Computed values

Formula, Case, Functional, Remark, Result
F diffusion along the Σ3 (112)[1-10] symmetric tilt grain boundary in bcc W, -, DFT-r2SCAN, this method missed its lab check, ΔE_sub of F relative to the most stable F state there 0.00 eV; E(F_i) − E(most stable F state there) 0.21 eV
a free-standing (001) film of 6 cation layers cut from polar orthorhombic (Pca21) HfO2, "polar axis c, 1×2 cell, with 2 × (OH⁻ added on the positive face and H⁺ added on the negative face), doped with 2 La for Hf and 1 O vacancy per 52 Å² cell, dopants in the outermost cation layer at the polarization's positive face", PBEsol on r²SCAN+rVV10 geometries, the same calculation in r2SCAN+rVV10 missed its lab check; the doped film is only metastable with the dopants in the middle, "dopant segregation energy (mid-film reference, negative when segregation is favored) -0.819 eV per La"
InGaZnO₄ in a low-density amorphous state at 4.75 g/cm³, "Zn atom (neighbours O at 1.90, 1.91 and 1.97 Å; H at 1.78 Å; nearest metal Zn at 2.78 Å; 1.78 Å from the defect) at an O vacancy holding one H (charge +1; as H on metal; the missing O was bonded to 1 In and 3 Zn; nearest metals Zn at 1.9 Å, In at 1.9 Å, Zn at 2.0 Å, Zn at 3.1 Å and Zn at 3.2 Å)", DFT-r2SCAN, "not checked against measurements; a learned potential made the glass; without the cell's charged background, about 0.2 eV higher per unit of positive charge; with the core hole its sign may differ", "initial-state Zn 1s core-level shift (CLS) from the mean Zn binding energy in the defect-free film 0.34 eV; Zn 1s BE shift (initial state only, same atom, defective minus pristine) 0.75 eV"
gaseous TiMe⁺, "triplet, cation of: methyltitanium", ωB97M-V//ωB97X-D3(BJ), "the singlet is spin-contaminated, so the true gap is probably about twice this", S–T gap E_singlet − E_triplet (without ZPVE) 0.45 eV
"hydroxylated anatase TiO₂(001) with a terminal OH coverage of 4.7 per nm², in which 4.7 OH per nm² have been replaced by Br", "removal of one surface atom as TiBr4(g), 1.28 nm² supercell", r²SCAN+rVV10, not checked against measurements; an upper bound, "E_removal (easiest site found, any ligands from the surface) 6.36 eV"
C on the O site of o-Hf₀.₅Zr₀.₅O₂ sandwiched between TiN(111) electrodes having 5.6 more O per nm², "1.4 Å from the outermost atomic plane of the electrode at interface 2, coordinated by 3 Ti and 1 Zr, 6.3×10¹³ cm⁻²", DFT-r2SCAN, one site in one model; the oxide holds a little charge at the Fermi level; only its sign was checked against measurements, "change in n-type Schottky barrier height, ΔSBH_n (positive with rising EWF) 0.11 eV"
gas-phase dissociative ionization e⁻ + HNsBu2 → NsBu2⁺ (rearranged) + H + 2 e⁻, parent molecule: di-sec-butylamine, B2GP-PLYP-D3(BJ)//ωB97X-D3(BJ), this method's mean absolute error is over its lab check's limit, thermochemical threshold at 0 K 8.32 eV
amorphous SiO₂ with 4.1 OH/nm², "reaction [C2H3O2]* + HfCp2Me2 → Me* + [C2H3O2]Hf(C5H5)2Me (HfCp2Me2 = bis(cyclopentadienyl)dimethylhafnium) at a full inhibitor layer of acetic acid (bound by AcOH + OH* → C2H3O2* + H2O; 3.4 per nm²), 1.45 nm² supercell, gas pressure 10 Pa", transition-state theory on r²SCAN+rVV10, not checked against measurements; one patch of a glass that a learned potential made; the separated products may be too high; the slab has a lower form; with estimated vibrations, k_B T² d ln k_des/dT for the gaseous product at 250 °C 0.70 eV; log10 of the product desorption prefactor in s⁻¹ (250 °C) 19.0; base-10 logarithm of the product desorption rate constant in s⁻¹ at 250 °C 12.3
β-Si₃N₄, "yttrium on the silicon site (Y(Si)), charge -2, spin 1/2, about Cs symmetry, nucleus: Si with 4 N at 1.72 to 1.73 Å, 7.39 Å from the atom with the most spin", DFT-HSE06, this charge is never the stable one, net unpaired spin inside the atomic Voronoi polyhedron 0.003 electrons; PAW-sphere s spin population of the atom 0.001 electrons; local p-channel spin population (PAW-sphere projection) 0.001 electrons
the gas-phase dissociative ionization e⁻ + PtCp(OH) → Pt(OH)⁺ + Cp + 2 e⁻, -, B2GP-PLYP-D3(BJ)//ωB97X-D3(BJ), not checked against measurements, thermochemical threshold at 0 K 13.01 eV
unmodified copper (100), "ordered monolayer of the phosphonic acid C18H39O3P (R-PO(OH)2 → RPO3H* + ½ H2, R = octadecyl)", BEEF-vdW on rev-vdW-DF2 geometries, "this kind of calculation missed its lab check; at one density or more, a proton has passed between the heads, so the equation gives their average form", "most stable coverage by energy per molecule (among 3.94, 4.51 and 5.26) 4.51 molecules/nm²"
Ni(CO)4 adsorbed on Al/Ni-terminated NiAl(110) precovered with 5.3 CH3 per nm², 0.94 nm² cell, rev-vdW-DF2, this method missed its lab check on clean surfaces; the layer rearranges into a lower form than its reference, adsorption energy ΔE_ads (exothermic negative) -0.45 eV